DFT results

With PET-OMat-S (machine-learned potential), we obtain for orthorhombic Al2AsGa2PSb2 in Pmm2 a formation energy of -0.26 eV per atom. Calculations on hexagonal CoCuSn3 in P63mc with MACE-MPA-0 (machine-learned potential) yield a shear modulus (Hill average) of 31.68 GPa, a Young's modulus (Hill average) of 83.86 GPa, a highest zone-centre vibration of the computed cell of 191.3 cm⁻¹, an energy of mixing from Cu2Sn3 and Co2Sn3 in the P63/mmc structure of -17.53 meV/atom, a Poisson's ratio (Hill average) of 0.324 and a longitudinal speed of sound in a polycrystal of 3.896 km/s. Calculations on a (100) slab of tetragonal La4Se3Sn in I4/mmm (6.1 Å film) with PBEsol yield a density of states within about 0.2 eV of the Fermi level of 0.611 states/eV per atom. Calculations on neutral interstitial Cu in orthorhombic Au8CuIn2 in Immm (33-atom cell, from the pure elements) with PET-OMAD-S (machine-learned potential) yield a formation energy of 0.10 eV.